When an O atom (of a hydroxyl; neighbours Zn at 1.96 Å (which has 5 O), In at 2.12 Å (4 O); H at 0.967 Å; 0.97 Å from the defect) at interstitial H (charge -1; as a hydroxyl; nearest metals Zn at 2.4 Å, Ga at 2.5 Å, In at 2.5 Å, In at 2.8 Å and Ga at 3.2 Å) in low-density non-crystalline InGaZnO4 (mass density 5.53 g/cm³) is calculated with HSE06 ΔSCF on r2SCAN geometries (remark: a learned potential made the glass; metals trap two of the electrons, and in HSE06 such forms are almost never as stable as charge +1; includes a lasting rearrangement of the glass; without the cell's charged background, about 0.2 eV higher per unit of positive charge), the O 1s core-level shift (CLS) from the mean O binding energy in the pristine film is 1.00 eV.